{"formula": "CrSb2Se4", "sg": "C2/m", "xc": "r2SCAN+rVV10", "computed band gap Eg of the nonmetallic spin channel [eV]": 1.30}
{"formula": "rhombohedral YLa3Ba3Te8", "sg": "R-3m, rhombohedral", "xc": "r2SCAN+rVV10", "plasma frequency [eV]": 2.59, "root mean square (RMS) electron velocity on the Fermi surface [×10⁵ m/s]": 5.50, "λ × ρ0 [×10⁻¹⁶ Ω m²]": 40.5, "plasma frequency along the direction where it is lowest [eV]": 2.57, "plasma frequency along the direction where it is highest [eV]": 2.60, "best-axis ρλ [×10⁻¹⁶ Ω m²]": 40.2}
{"formula": "tetragonal CuPt2Mn", "sg": "P4/mmm, tetragonal", "xc": "r²SCAN", "elastic constant C11 [GPa]": 279, "elastic constant C12 [GPa]": 156, "elastic constant C13 [GPa]": 161, "elastic constant C33 [GPa]": 245, "elastic constant C44 [GPa]": 102, "elastic constant C66 [GPa]": 118}
{"formula": "tetragonal In4Zn3AgBa2", "sg": "P-4m2, tetragonal", "xc": "r²SCAN", "interband contribution to ε2 at 3 eV": 11, "interband contribution to ε2 at 5 eV": 4.5}
{"formula": "tetragonal NbKCs2Po4", "sg": "I-42m, tetragonal", "xc": "r2SCAN+rVV10", "CBM effective mass [m₀]": 0.88}
{"formula": "Ni2Au", "sg": "Fd-3m", "xc": "r²SCAN", "DOS(EF) (with SOC) [per eV per atom]": 0.80}
{"formula": "monoclinic Cu3Te2", "sg": "P2_1/m, monoclinic", "xc": "r²SCAN", "mean imaginary part of the interband dielectric function from 800 to 2500 nm": 15}
{"formula": "MgZn2-type Tc2Dy", "xc": "r²SCAN", "n(Dy 5d) per atom summed over filled states": 2.2, "occupied Dy 5d band center relative to the Fermi level [eV]": -2.12, "n(Tc 4d) per atom summed over filled states": 6.1, "occupied Tc 4d band center relative to the Fermi level [eV]": -2.40}
{"formula": "orthorhombic Ga3PdMg4", "sg": "Pmm2, orthorhombic", "xc": "r²SCAN", "shear modulus [GPa]": 25.9, "elastic modulus (E) [GPa]": 68.1, "Poisson ratio": 0.31, "density [g/cc]": 4.71, "bulk modulus (K) [GPa]": 55.7, "universal anisotropy factor AU": 3.0}
{"formula": "C6H18Cl2N2O4", "sg": "P1", "xc": "r2SCAN+rVV10 shifted to the HSE06 gap", "long-wavelength refractive index": 1.59, "ε∞": 2.53, "RI at 589 nm": 1.61, "long-wavelength birefringence": 0.043, "birefringence (λ = 589 nm)": 0.046, "constringence": 62}
{"formula": "orthorhombic Ga2AuNb3", "sg": "Cmmm, orthorhombic", "xc": "r²SCAN", "ΔHf [eV per atom]": -0.29}
{"formula": "orthorhombic Sn3Pt2La3", "sg": "Cmcm, orthorhombic", "xc": "r²SCAN", "mean imaginary part of the interband dielectric function from 800 to 2500 nm": 26}
{"formula": "beta-tungsten monoboride", "xc": "r²SCAN", "dNN(B–B) [Å]": 1.86, "dNN(W–B) [Å]": 2.32}
{"formula": "trigonal Ga2Ru3Hf", "sg": "P-3m1, trigonal", "xc": "r²SCAN", "n(Ga 4p) per atom summed over filled states": 2.1, "occupied Ga 4p band center relative to the Fermi level [eV]": -3.41}
{"formula": "tetragonal Mo4VSi3", "sg": "I4/mcm, tetragonal", "xc": "r²SCAN", "real part of the dielectric function at 633 nm": 0.63, "ε2 at 633 nm": 25}
{"formula": "tetragonal AlNb2Sc", "sg": "P4/mmm, tetragonal", "xc": "r²SCAN", "magnitude of the Nb quadrupole coupling constant [MHz]": 17.4, "Nb NQR frequency ν_NQR (highest line) [MHz]": 2.67, "Vzz at the Al nucleus [×10²¹ V/m²]": -1.26, "Al-site field-gradient asymmetry parameter": 0.00, "magnitude of the Al quadrupole coupling constant [MHz]": 4.47, "Al NQR frequency ν_NQR (highest line) [MHz]": 1.34}
{"formula": "monoclinic Cr4Bi3YO12", "sg": "Pm, monoclinic", "xc": "r2SCAN+U", "spacing between the uppermost valence band and the next one of like spin [eV]": 0.17}
{"formula": "monoclinic Ga2Sr5", "sg": "C2/c, monoclinic", "xc": "r²SCAN", "plasma frequency [eV]": 1.11, "root mean square (RMS) electron velocity on the Fermi surface [×10⁵ m/s]": 1.94, "λ × ρ0 [×10⁻¹⁶ Ω m²]": 84.6, "plasma frequency along the direction where it is lowest [eV]": 1.00, "plasma frequency along the direction where it is highest [eV]": 1.19, "best-axis ρλ [×10⁻¹⁶ Ω m²]": 76.7}
{"formula": "orthorhombic ZnRh2La2", "sg": "Immm, orthorhombic", "xc": "r²SCAN", "La 5d partial density of states at the Fermi level per eV per La atom": 0.94, "La 4f partial density of states at the Fermi level per eV per La atom": 0.087, "Rh 4d partial density of states at the Fermi level per eV per Rh atom": 0.38, "Zn 3d partial density of states at the Fermi level per eV per Zn atom": 0.014}
{"formula": "monoclinic Rb2Te5", "sg": "C2/m, monoclinic", "xc": "GW (G₀W₀@r2SCAN)", "computed Eg (direct) [eV]": 1.22, "quasiparticle weight at the valence band maximum": 0.73, "quasiparticle weight at the conduction band minimum": 0.74, "computed electronic band gap Eg with SOC included [eV]": 0.91, "computed minimum direct band gap with spin-orbit coupling [eV]": 1.18}
{"formula": "cubic MgCa", "sg": "Pm-3m, cubic", "xc": "r²SCAN", "reflectance at 450 nm [%]": 59, "reflectance at 550 nm [%]": 58, "reflectance at 633 nm [%]": 59, "reflectance at 650 nm [%]": 60}
{"formula": "monoclinic SnCeCs2S4", "sg": "P2/m, monoclinic", "xc": "r2SCAN+rVV10", "CBM effective mass [m₀]": 16.00}
{"formula": "moganite-type aluminum phosphate", "xc": "r²SCAN", "hole effective mass at 14 degrees from the crystallographic a direction [m₀]": 5.3, "hole mass along the b-axis [m₀]": 12, "effective mass of holes at 14° to the ab-plane normal [m₀]": 19}
{"formula": "rhombohedral Pu3CaBr8", "sg": "R-3m, rhombohedral", "xc": "r2SCAN+rVV10", "magnetization M [μ_B/atom]": 1.50}
{"formula": "tetragonal Cu2UGe2", "sg": "I4/mmm, tetragonal", "xc": "r²SCAN", "avg. Bader vol. (U) [Å^3]": 21.7, "avg. Bader vol. (Cu) [Å^3]": 13.6, "avg. Bader vol. (Ge) [Å^3]": 18.3}
{"formula": "monoclinic VRbCsSe3", "sg": "C2/m, monoclinic", "xc": "r2SCAN+rVV10", "avg. Bader vol. (Cs) [Å^3]": 39.6, "avg. Bader vol. (Rb) [Å^3]": 29.2, "avg. Bader vol. (V) [Å^3]": 11.6, "avg. Bader vol. (Se) [Å^3]": 42.3}
{"formula": "orthorhombic C8H10Li4O13", "sg": "C222_1, orthorhombic", "xc": "r2SCAN+rVV10 shifted to the HSE06 gap", "long-wavelength refractive index": 1.56, "ε∞": 2.45, "RI at 589 nm": 1.58, "long-wavelength birefringence": 0.100, "birefringence (λ = 589 nm)": 0.103, "constringence": 62}
{"formula": "triclinic ScSeS", "sg": "P-1, triclinic", "xc": "r2SCAN shifted to the HSE06 gap", "long-wavelength refractive index": 2.97, "ε∞": 8.82, "RI at 589 nm": 3.93, "long-wavelength birefringence": 0.647, "birefringence (λ = 589 nm)": 2.227, "photon energy at which the direct absorption coefficient reaches 1 μm⁻¹ [eV]": 1.99}
{"formula": "Ni2IrSi", "sg": "P4/mmm", "xc": "r²SCAN", "avg. Bader vol. (Ni) [Å^3]": 10.0, "avg. Bader vol. (Ir) [Å^3]": 16.9, "avg. Bader vol. (Si) [Å^3]": 9.7}
{"formula": "Rb2AuH", "sg": "Cmcm", "xc": "r2SCAN+rVV10 shifted to the HSE06 gap", "computed onset energy in excess of the band gap Eg [eV]": 0.95, "photon energy at which the direct absorption coefficient reaches 10 μm⁻¹ [eV]": 1.69, "direct optical absorption coefficient α at λ = 589 nm [per μm]": 13, "ideal solar cell efficiency for a 0.5 μm thick absorber with direct absorption only [%]": 9.4}
{"formula": "AgF", "sg": "P21/m", "xc": "r²SCAN", "avg. Bader vol. (Ag) [Å^3]": 16.9, "avg. Bader vol. (F) [Å^3]": 11.8}
{"formula": "tetragonal Fe2VSc", "sg": "P4/mmm, tetragonal", "xc": "r²SCAN", "volume-specific absorption cross-section σ_abs/V of a small sphere in H₂O (400–700 nm) [μm²/μm³]": 15, "volume-specific absorption cross-section σ_abs/V of a small sphere in H₂O (700–1350 nm) [μm²/μm³]": 5.3}